Calculated properties

According to PBEsol, the (001) surface of CaIrO3 (space group Pnma) (7.9 Å film) has a work function of 4.46 eV. According to HSEsol, a trigonal Zn₂LaAs₂(112̄0) slab (space group P3̄m1) (thickness t = 8.5 Å) has a work function of 3.37 eV. According to PBEsol, a hexagonal BiIrY(101̄0) slab (space group P6̄2m) (thickness t = 13.1 Å) has a work function of 3.31 eV. At the r2SCAN+D3(BJ)-ATM level, a hexagonal Sn₃Rh₂(112̄0) slab (space group P6₃/mmc) (thickness t = 6.3 Å) shows a work function of 4.60 eV.